Calculations on Nb at the coincidence interface of Mo(110) with β-Si3N4(0001) (one solute atom per 1.05 nm², matched at 15:2 surface cells, rotated by 19.5°, Si3N4 strained by 3.6% and 1.5%) with r²SCAN (remark: this method missed its lab check; an idealized interface, with no sites tried inside the Si3N4) yield a Rice-Wang change in the work of separation per solute atom (negative if embrittling) (solute on the Mo fracture surface) of 0.42 eV and a change in the work of separation per area (solute on the Mo fracture surface) of 0.06 J/m².
Calculations on C at the coincidence boundary between Cu (001) and TiN (001) (solute coverage 1 atom per 0.83 nm², 13:9 coincidence cell, 33.7° rotation, TiN strained 1.5% and 1.5%) with r²SCAN (remark: this method missed its lab check; an idealized interface, with no sites tried inside the TiN) yield a Rice-Wang change in the work of separation per solute atom (negative if embrittling) (solute on the Cu fracture surface) of 0.28 eV and a change in the work of separation per area (solute on the Cu fracture surface) of 0.05 J/m².
With GGA-PBEsol, we obtain for Nb at the [1-210](10-11) STGB in hcp Ru (tilt axis [1-210], boundary plane (10-11)) (0.66 nm² per solute atom) (remark: only its sign in r2SCAN was checked against measurements) a Rice-Wang change in the work of separation per solute atom (negative if embrittling) (solute at its most stable site on either fracture surface) of -0.10 eV.
Calculations on H solute at the Σ9(221)[1-10] STGB in fcc Cu (0.77 nm² per solute atom) with r²SCAN (remark: only its sign was checked against measurements) yield a Rice-Wang change in the work of separation per solute atom (negative if embrittling) (solute at its most stable site on either fracture surface) of -0.61 eV and a change in the work of separation per area (solute at its most stable site on either fracture surface) of -0.13 J/m².
With RPBE, we obtain for S substitution for Ni at the (110) TB in MnP-type NiSi (0.68 nm² per solute atom) (remark: not checked against measurements; the fracture surfaces are metastable) a Rice-Wang change in the work of separation per solute atom (negative if embrittling) (solute at its most stable site on either fracture surface) of -3.90 eV.
Calculations on aluminum segregated at the Ru(0001)∥Ta-terminated WC-type TaN(0001) coincidence interface (solute coverage 1 atom per 1.01 nm², 16:13 coincidence cell, 13.9° rotation, TaN strained 2.2% and 2.2%) with RPBE (remark: the same calculation in r2SCAN missed its lab check; an idealized interface, with no sites tried inside the TaN; the conductor would break within itself first) yield a Rice-Wang change in the work of separation per solute atom (negative if embrittling) (solute on the Ru fracture surface) of -0.66 eV.
Calculations on an O interstitial at the Σ9 (221)/[1-10] symmetric tilt GB in CsCl-type RuAl (0.80 nm² per solute atom) with GGA-PBEsol (remark: not checked against measurements) yield a Rice-Wang change in the work of separation per solute atom (negative if embrittling) (solute at its most stable site on either fracture surface) of -0.97 eV.
With RPBE, we obtain for interstitial C at the metastable form of the coincidence interface of Al-terminated θ-CuAl2(001) with N-terminated WC-type TaN(0001) (solute coverage 1 atom per 1.08 nm², 3:15 coincidence cell, 15° rotation, TaN strained 0.1% and -3.7%) (remark: the same calculation in r2SCAN missed its lab check; an idealized interface, with no sites tried inside the TaN; the clean interface may be only metastable; a lower structure may exist; the fracture surfaces are metastable; a lower, rearranged form isn't counted; the conductor would break within itself first) a Rice-Wang change in the work of separation per solute atom (negative if embrittling) (solute on the CuAl2 fracture surface) of -0.15 eV.